## Y₃AlO₆ [Cm], applied [100]–[010] shear of +1.5%
DFT-PBE results
average nearest-neighbor distance ⟨dNN⟩: 2.063 Å
shortest Al nearest-neighbour distance: 1.742 Å
maximum first-shell Al–neighbour separation r_max: 1.910 Å

## Ni₂Mo [P6₃/mmc]
DFT-PBE results
average nearest-neighbor distance ⟨dNN⟩: 2.459 Å
a-axis length: 4.693 Å
length of lattice vector c: 7.721 Å
average distance from the Ni site to its 6 nearest neighbors: 2.358 Å

## Cd₂ZnTe₃ [P3̄m1], lattice fixed to that of Pb₂ZnTe₃
DFT-PBE results
average nearest-neighbor distance ⟨dNN⟩: 3.127 Å
average distance from the Cd site to its 6 nearest neighbors: 3.198 Å

## tetragonal perovskite SrRuO₃ [I4/mcm], under biaxial strain of +2.25% in the (001) plane, other dimensions fixed
DFT-PBEsol results
average nearest-neighbor distance ⟨dNN⟩: 2.111 Å
shortest Ru nearest-neighbour distance: 1.978 Å
maximum first-shell Ru–neighbour separation r_max: 2.012 Å

## MoRh₃ [P6₃/mmc], lattice fixed to that of MoCo₃
DFT-PBE results
average nearest-neighbor distance ⟨dNN⟩: 2.517 Å
average distance from the Rh site to its 12 nearest neighbors: 2.535 Å

## LiSbO3 [R-3], on the lattice of LiBiO3
DFT-r2SCAN results
average nearest-neighbor distance ⟨dNN⟩: 2.046 Å
average distance from the Sb site to its 6 nearest neighbors: 2.034 Å

## MoO3, sheet, -0.75% biaxial strain in its plane
DFT-PBEsol results
average nearest-neighbor distance ⟨dNN⟩: 1.759 Å
separation of the outermost nuclei along the surface normal: 6.330 Å
shortest Mo nearest-neighbour distance: 1.672 Å

## NaZn₄Bi₂ [R3̄m], lattice fixed to that of NaAg₄Bi₂
DFT-PBEsol results
average nearest-neighbor distance ⟨dNN⟩: 2.798 Å
first-shell ⟨d⟩ at the Zn site: 2.976 Å

## Ti2SSe3, sheet
PBE+D3(BJ) results
average nearest-neighbor distance ⟨dNN⟩: 2.475 Å
separation of the outermost nuclei along the surface normal: 8.966 Å
a-axis length: 3.448 Å
unit-cell parameter b: 5.972 Å
average distance from the Ti site to its 6 nearest neighbors: 2.513 Å

## HfCrC [P3m1], lattice fixed to that of HfMoC
DFT-PBEsol results
average nearest-neighbor distance ⟨dNN⟩: 2.110 Å
average distance from the Cr site to its 3 nearest neighbors: 2.030 Å

## Ti₃Nb₂N₅ [R3̄m], applied [112̄0]–[0001] shear of +2.4%
DFT (LDA) results
average nearest-neighbor distance ⟨dNN⟩: 2.087 Å
shortest Nb nearest-neighbour distance: 2.155 Å
maximum first-shell Nb–neighbour separation r_max: 2.198 Å

## BeCo₃O₄ [P3m1], lattice fixed to that of BeMg₃O₄
DFT-PBEsol results
average nearest-neighbor distance ⟨dNN⟩: 1.844 Å
average distance from the Co site to its 4 nearest neighbors: 1.944 Å

## Re2S3Se [R3m], on the lattice of W2S3Se
PBE+D3(BJ) results
average nearest-neighbor distance ⟨dNN⟩: 2.416 Å
average distance from the Re site to its 6 nearest neighbors: 2.437 Å

## TaMoAs₂Cl₂ [Cm], +2.4% [001] uniaxial strain, lateral dimensions fixed
PBE+D3(BJ) results
average nearest-neighbor distance ⟨dNN⟩: 2.493 Å
shortest Cl nearest-neighbour distance: 2.461 Å
maximum first-shell Cl–neighbour separation r_max: 2.505 Å

## MgS [Fm3̄m], lattice fixed to that of MgSe
DFT-PBE results
average nearest-neighbor distance ⟨dNN⟩: 2.752 Å
average distance from the S site to its 6 nearest neighbors: 2.752 Å

## Al2O3 [C2/m], on the lattice of Ga2O3
DFT-PBE results
average nearest-neighbor distance ⟨dNN⟩: 1.864 Å
first-shell ⟨d⟩ at the Al site: 1.959 Å

## CoNi₃Si₄ [R3], +2% [0001] uniaxial strain, lateral dimensions fixed
DFT-PBEsol results
average nearest-neighbor distance ⟨dNN⟩: 2.342 Å
shortest Co nearest-neighbour distance: 2.334 Å
maximum first-shell Co–neighbour separation r_max: 2.424 Å

## ordered In₀.₅Ga₀.₅As [Cm], under biaxial strain of -3% in the (001) plane, other dimensions fixed
DFT-PBEsol results
average nearest-neighbor distance ⟨dNN⟩: 2.450 Å
shortest In nearest-neighbour distance: 2.549 Å
maximum first-shell In–neighbour separation r_max: 2.614 Å

## VSe₂, two-dimensional crystal
DFT-PBE results
average nearest-neighbor distance ⟨dNN⟩: 2.506 Å
separation of the outermost nuclei along the surface normal: 3.200 Å
a-axis length: 3.341 Å
average distance from the V site to its 6 nearest neighbors: 2.506 Å

## Sr₂FeNbO₆ [P4/mmm], lattice fixed to that of Ba₂FeNbO₆
DFT-PBEsol results
average nearest-neighbor distance ⟨dNN⟩: 2.125 Å
average distance from the Sr site to its 12 nearest neighbors: 2.855 Å

## β-CsCl, lattice fixed to that of CsBr
DFT-PBEsol results
average nearest-neighbor distance ⟨dNN⟩: 3.601 Å
average distance from the Cl site to its 6 nearest neighbors: 3.601 Å

## RhCo₃Ni₄Al₈ [P4/mmm], +2.4% [001] uniaxial strain, lateral dimensions fixed
DFT (LDA) results
average nearest-neighbor distance ⟨dNN⟩: 2.466 Å
shortest Ni nearest-neighbour distance: 2.474 Å
maximum first-shell Ni–neighbour separation r_max: 2.864 Å

## ordered Sn₀.₆₂₅Si₀.₃₇₅ [Cm], applied [010]–[001] shear of +2.25%
DFT-r2SCAN results
average nearest-neighbor distance ⟨dNN⟩: 2.628 Å
shortest Si nearest-neighbour distance: 2.587 Å
maximum first-shell Si–neighbour separation r_max: 2.668 Å

## Al2InGaO6 [P-6m2], on the lattice of Sc2InGaO6
DFT-PBE results
average nearest-neighbor distance ⟨dNN⟩: 2.064 Å
average distance from the Al site to its 6 nearest neighbors: 2.171 Å